DFT results

CaGeP₂ (I4̄2d, #122)
functional: the relaxation of a second structure type (r²SCAN)
computed change of the functional's gap to the α-NaFeO2-type form: -1.11 eV
change of volume to the α-NaFeO2-type form: -12.9 %